Ag1 Pd4 Y1 (No. 216) by DFT-r2SCAN -> smallest palladium–palladium separation d_min 2.64 angstrom, Pd–Ag nearest-neighbor distance 3.10 angstrom, Y–Pd nearest-neighbor distance 3.10 angstrom
NiAs-type CrTe (No. 194) by DFT-r2SCAN -> D(EF) with spin-orbit interaction 0.38 per eV per atom